First-principles data

[SevenNet-l3i5 (machine-learned potential)] Sn₂GeC (P4̄m2): mixing enthalpy with respect to F4̄3m SnGe and F4̄3m SnC = 208.6 meV per atom